Task: estimate the r²SCAN+rVV10 result for Ge$_2$P$_2$S$_6$ [Pc].
Answer: mean on site force constant (Ge) 88 N/m, mean on site force constant (P) 373 N/m and mean on site force constant (S) 148 N/m